Simulation summary

tetragonal PdPtAgGa [I4/mmm], +2% biaxial strain parallel to (001); r2SCAN+D3(BJ)+SOC; average DOS within approximately ±0.2 eV of the Fermi level: 0.287 states/eV per atom; strain energy: 5.704 meV/atom; mean in-plane stress σ∥ (positive = tensile): 2.771 GPa
rhombohedral Pt₄Cd [R3̄m]; PBEsol; formation energy from the elements: -0.06 eV/atom